DFT results

ωB97M-V//ωB97X-D3(BJ) predicts that the gas-phase oxidative addition MoCp2 + H2 → MoH2Cp2 (remark: this method missed its lab check on transition metals' reaction enthalpies) has a Gibbs energy of reaction at 300 °C and 1 bar of -25.5 kJ/mol and a Gibbs energy of reaction at 400 °C and 1 bar of -11.7 kJ/mol.